We ran HSE on cubic ordered CaTe₀.₂₅S₀.₇₅ (space group Pm-3m, No. 221) and found that its total magnetic moment per atom is 0.00 μB per atom.